Computed values

1. SrNiSi2 (R3m): r2SCAN average DOS within approximately ±0.2 eV of the Fermi level 0.307 states/eV per atom, ⟨vF⟩ 4.857 10⁵ m/s
2. MgHfAs2 (R-3m): r2SCAN average DOS within approximately ±0.2 eV of the Fermi level 0.149 states/eV per atom
3. V6W5Mo (001) (Immm), 6.4 Å film: PBEsol average DOS within approximately ±0.2 eV of the Fermi level 1.121 states/eV per atom
4. FeNi5 (010) (Cmmm), 15.6 Å film: r2SCAN average DOS within approximately ±0.2 eV of the Fermi level 0.791 states/eV per atom, largest local spin magnetic moment μ_spin 3.085 μB
5. Fe2CuAl3, (110) film, about 8 Å thick, with Au for the outermost Cu: HSE06 average DOS within approximately ±0.2 eV of the Fermi level 0.194 states/eV per atom, spin polarisation in the vicinity of the Fermi level 17.90 %, largest local spin magnetic moment μ_spin 2.848 μB
6. Sc2Cu2Zn3 (C2/m): HSE06 average DOS within approximately ±0.2 eV of the Fermi level 0.425 states/eV per atom
7. YZrCo2 (P4/mmm): HSE06 average DOS within approximately ±0.2 eV of the Fermi level 0.379 states/eV per atom, spin polarisation in the vicinity of the Fermi level 31.49 %, largest local spin magnetic moment μ_spin 1.536 μB
8. MnNi5, film, in (10-10) orientation,, about 7 Å thick ({11-20} on the underlying hexagonal axes), with Pt for the outermost Ni: HSE06 average DOS within approximately ±0.2 eV of the Fermi level 0.301 states/eV per atom, spin polarisation in the vicinity of the Fermi level -30.38 %, largest local spin magnetic moment μ_spin 4.020 μB
9. YSc2Ni3, film, in (110) orientation,, about 9 Å thick: PBEsol average DOS within approximately ±0.2 eV of the Fermi level 0.686 states/eV per atom
10. La2FeCoCGe2 (010) (Cm), 10.1 Å film: r2SCAN average DOS within approximately ±0.2 eV of the Fermi level 0.692 states/eV per atom
11. Sn5Se5S (100) (C2/m), 6.1 Å film: r2SCAN average DOS within approximately ±0.2 eV of the Fermi level 0.459 states/eV per atom
12. Ti2ZnSn (100) (I4/mmm), 4.0 Å film: rev-vdW-DF2 average DOS within approximately ±0.2 eV of the Fermi level 2.008 states/eV per atom
13. Pt5PdGe2Si (Amm2), (010) surface, 22.8 Å film: PBEsol average DOS within approximately ±0.2 eV of the Fermi level 0.252 states/eV per atom
14. TiVC2 (P63/mmc): HSE06 average DOS within approximately ±0.2 eV of the Fermi level 0.498 states/eV per atom
15. Mg2ZrTi, film, in (110) orientation,, about 8 Å thick, with Zn for the outermost Mg: PBEsol average DOS within approximately ±0.2 eV of the Fermi level 1.031 states/eV per atom
16. TiRuCoAl (110) (F-43m), 10.4 Å film: LDA average DOS within approximately ±0.2 eV of the Fermi level 0.571 states/eV per atom
17. UBi2 (100) (P4/nmm), 4.4 Å film: PBEsol (remark: not the ground state; doubtful) average DOS within approximately ±0.2 eV of the Fermi level 2.655 states/eV per atom
18. ScRuSi (10-10) (P-62m), 11.9 Å film: HISS+SOC average DOS within approximately ±0.2 eV of the Fermi level 0.243 states/eV per atom
19. Ba2SrCa (P4mm): r2SCAN+D3(BJ)-ATM+SOC average DOS within approximately ±0.2 eV of the Fermi level 1.171 states/eV per atom, ⟨vF⟩ 2.178 10⁵ m/s
20. WSnS3Te (110) (Imm2), 10.5 Å film: PBEsol average DOS within approximately ±0.2 eV of the Fermi level 0.348 states/eV per atom
21. BaPtAuBi2 (010) (P21/m), 9.8 Å film: HSE06 average DOS within approximately ±0.2 eV of the Fermi level 0.335 states/eV per atom
22. V2Ru (P-3m1): HSE12s average DOS within approximately ±0.2 eV of the Fermi level 0.561 states/eV per atom, ⟨vF⟩ 5.051 10⁵ m/s
23. Ag3Cu (P-6m2): LDA average DOS within approximately ±0.2 eV of the Fermi level 0.292 states/eV per atom, ⟨vF⟩ 12.37 10⁵ m/s
24. VNi8 (I4/mmm): r2SCAN average DOS within approximately ±0.2 eV of the Fermi level 0.952 states/eV per atom, spin polarisation in the vicinity of the Fermi level -59.82 %, largest local spin magnetic moment μ_spin 0.482 μB
25. MnFeCoPd (110) (P4mm), 5.8 Å film: PBEsol average DOS within approximately ±0.2 eV of the Fermi level 0.832 states/eV per atom, spin polarisation in the vicinity of the Fermi level -30.33 %, largest local spin magnetic moment μ_spin 3.892 μB
26. PuSb (001) (Fm-3m), 6.1 Å film: r2SCAN average DOS within approximately ±0.2 eV of the Fermi level 0.276 states/eV per atom, spin polarisation in the vicinity of the Fermi level 91.77 %, largest local spin magnetic moment μ_spin 5.087 μB
27. Mg5Hf3 (110) (P4/mmm), 11.0 Å film: MS0 average DOS within approximately ±0.2 eV of the Fermi level 0.730 states/eV per atom
28. Zr2Ni2Au (100) (P4/mbm), 10.4 Å film: vdW-DF-cx average DOS within approximately ±0.2 eV of the Fermi level 0.724 states/eV per atom
29. Pd2AuGa2 (100) (P4/mbm), 10.7 Å film: LDA (remark: doubtful) average DOS within approximately ±0.2 eV of the Fermi level 0.471 states/eV per atom
30. Y2PtSi, film, in (001) orientation,, about 7 Å thick (on the ordered crystal's own axes), with Sc for the outermost Y: r2SCAN average DOS within approximately ±0.2 eV of the Fermi level 0.377 states/eV per atom
31. SnHgS2 (100) (P-1), 3.7 Å film: LDA average DOS within approximately ±0.2 eV of the Fermi level 0.315 states/eV per atom
32. Ru3GeSi2 (110) (P4/mmm), 8.3 Å film: r2SCAN+rVV10 average DOS within approximately ±0.2 eV of the Fermi level 0.446 states/eV per atom